1. Pb15NiS32 (C2, No. 5): HSE06 V/N 24 Å3/atom
2. Ru13Ir14 (Fm-3m, No. 225): r2SCAN V/N 14 Å3/atom
3. Cs3Ni3In5 (R-3m, No. 166): r²SCAN+rVV10 ΔE_f -0.2 eV/atom
4. La4Zn3W3O18 (C2, No. 5): HSE06 theoretical band gap with SOC 4.25 eV, volumetric mass density 7.17 g/cm3, formation energy with respect to competing phases 54 meV per atom